Calculated properties

[rev-vdW-DF2] OH-terminated α-cristobalite SiO2(101) with 4.9 single Si-OH groups per nm², band of the torsion of OH bonded to Si (mixed with the antisymmetric Si-O stretch of O bonded to two Si; one mode per cell) at the reacting site after the step O-H* + SiMe3(NC4H8) → O-SiMe2(NC4H8)* + CH4, simulation cell of 1.6 nm² (remark: not checked against measurements; the product may have lower forms): IR band intensity per simulation cell (electric field along the surface normal) = 0.9 km/mol